compound  space group  system  functional  remark  result  lab value
SbB5N6  R32, no. 155  -  PBE+D3(BJ)  doubtful  D(E) averaged from about 0.4 eV below to about 0.4 eV above EF 0.363 states/eV per atom  -
Hf3Mo2Ga3  P63/mcm  -  LDA  -  D(E) averaged from about 0.4 eV below to about 0.4 eV above EF 0.514 states/eV per atom  -
MnP-type iron arsenide  Pnma, no. 62  -  LDA  -  D(E) averaged from about 0.4 eV below to about 0.4 eV above EF 0.829 states/eV per atom; largest on-site spin moment 0.849 μ_B  ordered moment = 0.51 μB (MnP type, for Fe, double-helix order)
Pt2CoCu9  P4/mmm  -  LDA  -  D(E) averaged from about 0.4 eV below to about 0.4 eV above EF 0.642 states/eV per atom; spin polarization near EF -39.29 %; largest on-site spin moment 1.318 μ_B  -
WTiO4  Pmmm, no. 47  +3% biaxial strain in (100), no Poisson relaxation  r2SCAN  -  D(E) averaged from about 0.4 eV below to about 0.4 eV above EF 0.443 states/eV per atom; mean biaxial stress (tension positive) 14.97 GPa  -
NbMo3S8  Pmm2  +3% uniaxial strain along [001]  LDA  -  D(E) averaged from about 0.4 eV below to about 0.4 eV above EF 0.233 states/eV per atom  -
monoclinic Nb6C5  -  (001) in-plane biaxial strain of +2.4%  r2SCAN  -  D(E) averaged from about 0.4 eV below to about 0.4 eV above EF 0.342 states/eV per atom  -
CoFe2Pt  P4/mmm, no. 123  -  AM05  not the ground state  D(E) averaged from about 0.4 eV below to about 0.4 eV above EF 1.211 states/eV per atom; largest on-site spin moment 2.599 μ_B  -